Computed values

compound & space group & system & method & result \\
\hline
wurtzite beryllium sulphide & - & at 4.5 gigapascals & HSEsol & lowest zone-centre optic mode frequency (negative when imaginary) 160.7 cm^-1 \\
monoclinic In$_3$Se$_2$S$_2$ & C2/m, monoclinic & - & r2SCAN & lowest zone-centre optic mode frequency (negative when imaginary) 58.82 cm^-1 \\
rhombohedral Tl$_2$FBr & R$\bar{3}$m, rhombohedral & - & SG4 & lowest zone-centre optic mode frequency (negative when imaginary) 32.58 cm^-1; mean clamped-ion dielectric constant 5.482; direction-averaged n(0) 2.341 \\
tetragonal La$_2$Pd$_2$PBiO$_2$ & P4mm, tetragonal & - & PBEsol & lowest zone-centre optic mode frequency (negative when imaginary) 45.81 cm^-1 \\
AlIn3N4 & P-43m & - & HISS & lowest zone-centre optic mode frequency (negative when imaginary) 135.2 cm^-1 \\
LuTeCl & P4/nmm & - & r2SCAN & lowest zone-centre optic mode frequency (negative when imaginary) 58.11 cm^-1 \\
trigonal Co$_2$Al$_2$Si & P$\bar{3}$m1, trigonal & -2% strain applied along the [0001] axis & MACE-MPA-0 (machine-learned potential) & lowest zone-centre optic mode frequency (negative when imaginary) 199.2 cm^-1 \\
monoclinic NaHTe & P2$_1$/m, monoclinic & - & r2SCAN & lowest zone-centre optic mode frequency (negative when imaginary) 35.55 cm^-1 \\